{"formula": "H at the coincidence interface of Mo(110) with bcc Ta(110)", "case": "one solute atom per 0.63 nm², matched at 9:8 surface cells, rotated by 19.5°, Ta strained by 1.1% and 1.1%", "xc": "GGA-PBEsol", "remark": "not checked against measurements; an idealized interface, with no sites tried inside the Ta; an atom of the conductor has entered the other material", "minimum segregation energy over all sites, relative to an interstitial site in bulk Mo (negative if bound) [eV]": -0.66}
{"formula": "H at the [001] Σ13 (510) symmetric tilt grain boundary in bcc Mo", "case": "most stable interstitial site, solute coverage of 1 atom per 0.76 nm²", "xc": "r²SCAN", "remark": "this method missed its lab check", "solute binding energy relative to an interstitial site in bulk Mo, negative if bound [eV]": -1.00}